Computed values

Calculations on decomposition of adsorbed CHCO to adsorbed CH and adsorbed CO on the Co(0001) surface with rev-vdW-DF2 yield a C-C distance in the transition state (breaking bond) of 1.76 Å, a magnitude of the transition state's imaginary frequency (rigid slab) of 409 cm-1, a net Bader charge on the adsorbate in the transition state of -0.80 e and a zero-point correction to the forward barrier of -0.05 eV.
With rev-vdW-DF2, we obtain for decomposition of adsorbed CCHCHCCHCC to adsorbed CCHCHC and adsorbed CHCC on the Mo(110) surface a C-C distance in the transition state (breaking bond) of 2.06 Å, a magnitude of the transition state's imaginary frequency (rigid slab) of 209 cm-1, a net Bader charge on the adsorbate in the transition state of -3.26 e and a zero-point correction to the forward barrier of -0.12 eV.
With rev-vdW-DF2, we obtain for the process *cyclo-C5H5 → *CHCHCHCHCH on the W(110) facet a C-C distance in the transition state (breaking bond) of 1.98 Å, a magnitude of the transition state's imaginary frequency (rigid slab) of 409 cm-1, a net Bader charge on the adsorbate in the transition state of -1.47 e and a zero-point correction to the forward barrier of -0.07 eV.
With rev-vdW-DF2, we obtain for decomposition of adsorbed CH3C(C)C(CH)CH3 to adsorbed CH3C(C)CCH3 and adsorbed CH on the Ru(0001) surface a C-C distance in the transition state (breaking bond) of 1.94 Å, a magnitude of the transition state's imaginary frequency (rigid slab) of 355 cm-1, a net Bader charge on the adsorbate in the transition state of -0.96 e and a zero-point correction to the forward barrier of -0.05 eV.
Calculations on decomposition of adsorbed CH3CO to adsorbed CH3 and adsorbed CO on the Ir(111) surface with rev-vdW-DF2 yield a C-C distance in the transition state (breaking bond) of 1.91 Å, a magnitude of the transition state's imaginary frequency (rigid slab) of 663 cm-1, a net Bader charge on the adsorbate in the transition state of -0.17 e and a zero-point correction to the forward barrier of -0.12 eV.
With rev-vdW-DF2, we obtain for the reaction ring-C6* → chain-C6* on Al-terminated Al3Ti(110) (chain-C6: a chain of bare carbon atoms, ring-C6: a ring of bare carbon atoms) (remark: the surface itself rearranges) a C-C distance in the transition state (breaking bond) of 2.18 Å, a magnitude of the transition state's imaginary frequency (rigid slab) of 140 cm-1, a net Bader charge on the adsorbate in the transition state of -5.33 e and a zero-point correction to the forward barrier of -0.12 eV.
Calculations on decomposition of adsorbed CH2CO to adsorbed CH2 and adsorbed CO on the Pt(111) surface with rev-vdW-DF2 yield a C-C distance in the transition state (breaking bond) of 2.15 Å, a magnitude of the transition state's imaginary frequency (rigid slab) of 469 cm-1, a net Bader charge on the adsorbate in the transition state of -0.03 e and a zero-point correction to the forward barrier of -0.08 eV.
With rev-vdW-DF2, we obtain for the reaction cyclo[C(CCH2)CCHCHCH]* → cyclo[C(C)CCHCHCH]* + CH2* on Ni/Si-terminated NiSi(111) (remark: the barrier may be too low, as DFT didn't follow the whole path) a C-C distance in the transition state (breaking bond) of 2.11 Å, a magnitude of the transition state's imaginary frequency (rigid slab) of 213 cm-1, a net Bader charge on the adsorbate in the transition state of -2.44 e and a zero-point correction to the forward barrier of -0.06 eV.
With rev-vdW-DF2, we obtain for the dissociation step *CCC → *C2 + *C on the Al-terminated (110) facet of Al3Ta (remark: the surface itself rearranges) a C-C distance in the transition state (breaking bond) of 2.02 Å, a magnitude of the transition state's imaginary frequency (rigid slab) of 412 cm-1, a net Bader charge on the adsorbate in the transition state of -4.37 e and a zero-point correction to the forward barrier of -0.09 eV.
Calculations on CCCCC dissociation into CCCC and atomic C on the Al-terminated (001) surface of θ-CuAl2 with rev-vdW-DF2 (remark: the surface itself rearranges) yield a C-C distance in the transition state (breaking bond) of 2.37 Å, a magnitude of the transition state's imaginary frequency (rigid slab) of 206 cm-1, a net Bader charge on the adsorbate in the transition state of -5.04 e and a zero-point correction to the forward barrier of -0.06 eV.
With rev-vdW-DF2, we obtain for the reaction C2H5* → CH3* + CH2* on Al-terminated RuAl(100) a C-C distance in the transition state (breaking bond) of 2.31 Å, a magnitude of the transition state's imaginary frequency (rigid slab) of 530 cm-1, a net Bader charge on the adsorbate in the transition state of -1.23 e and a zero-point correction to the forward barrier of -0.14 eV.
With rev-vdW-DF2, we obtain for the surface reaction chain-C6(ads) → CCCCC(ads) + C(ads) on Rh(111) (chain-C6: a chain of bare carbon atoms) a C-C distance in the transition state (breaking bond) of 2.05 Å, a magnitude of the transition state's imaginary frequency (rigid slab) of 373 cm-1, a net Bader charge on the adsorbate in the transition state of -1.17 e and a zero-point correction to the forward barrier of -0.04 eV.